| Compound | Space group | Theory | ΔEf [eV per atom] |
|---|---|---|---|
| Sc2PdRh | P4/mmm | HSE06 | -1.15 |